Simulation summary

NiSc (space group Pm-3m), ε_biax = -3% in the (001) plane by WC (remark: doubtful: the k-mesh, or the interpolation on it, may be too coarse) -> density of states within about 0.2 eV of the Fermi level 0.656 states/eV per atom